DFT results

According to r2SCAN+rVV10, hafnium-doped wurtzite GaN (6.25% of the cation sites) with 2.08% compensating cation vacancies (stress-free, one quasi-random Ga44Hf3N48 cell) (remark: not checked against measurements) has a longitudinal acoustic velocity along c (open circuit) of 7.49 km/s.
According to optB88-vdW//rev-vdW-DF2, the reaction SiCl3N(CH3)2* → SiCl2N(CH3)2* + Cl* on Si-terminated tetragonal WSi2(112) (remark: not checked against measurements) has a reaction energy at infinite separation of the adsorbed species of -1.42 eV.
According to PBEsol (partly with r2SCAN force constants) + T-matrix and Boltzmann transport, a zirconium-for-boron substitution in cubic boron arsenide (charge +1, Zr relaxed off the site, no free-carrier scattering, 1e20 defects/cm³) (remark: the same calculation in r2SCAN missed its lab check on dopants that give free carriers; from a small supercell, whose images affect the defect strongly) has a loss of lattice thermal conductivity (LTC) at 300 K of 92 % and an added lattice thermal resistivity Δ(1/κL) at 300 K of 9.4 m K/kW.
At the r²SCAN level, C_i at the asymmetric 31° (-5 -3 4)/(-3 2 1) GB in θ-CuAl2 (site ranked 31 of 95 from the most stable by a learned potential, 0.91 solute atoms per nm²) shows a nearest-neighbor C-Al distance (shortest) of 2.01 angstrom and an atomic volume of the C solute (Voronoi) of 10.3 Å^3.
At the ωB97M-V/SMD//B3LYP-D4 level, the aqueous cleavage of the Si-Cl bond of Si(SiH3)3-Cl (a cluster model of silicon after a halogen's etch) by HO2⁻ (keeping its O-O bond) (3 further explicit waters, etchant at 1 mol/L, associative path) (remark: this method missed its lab check; no saddle was found, so a constrained structure stands in for it; in ωB97M-V/SMD it lies below a neighboring minimum, so is no barrier from that side) shows a G_rel of the 1st TS (forming Si–O bond, 25 °C, zero at separated reactants) of 23.1 kJ/mol.
According to B3LYP-D4/C-PCM, the breaking of the Si-Ge bond in a cluster model of SiGe, SiH(SiH3)2-GeH3, on reaction with HF in the aqueous phase (3 further explicit waters, etchant at 1 mol/L, associative path) (remark: this method missed its lab check; ωB97M-V's barriers for Ge and SiGe are far above those from measured etch rates) has a rise in G at 25 °C evaluated between the same two points as the ωB97M-V barrier of 123.4 kJ/mol.
According to ωB97X-D3(BJ), the gas-phase abstraction Ru(cymene)(chd) + H → Ru(cyclo[CH2CHCHCHCHCH])(cymene) + H2 (chd: 1,3-cyclohexadiene, cymene: p-cymene) has a S(products) − S(reactants) at 298 K and 1 bar of 32.0 J/(mol K) and a ZPE contribution to the enthalpy of reaction of -10.1 kJ/mol.
According to transition-state theory on r2SCAN-D4//PBE0-D3(BJ) with Lindemann falloff, the gas-phase reaction Al(CH3CH(CH2)CH3)2(hfac) → Al(CH3CH(CH2)CH3)(hfac)(CH3) + CH3CHCH2 (hfac: hexafluoroacetylacetonate) (remark: the same calculation in ωB97M-V missed its lab check on main-group rates) has a log10 of the rate constant in s⁻¹ at 300 °C in 100 Pa of N2 of -5.3.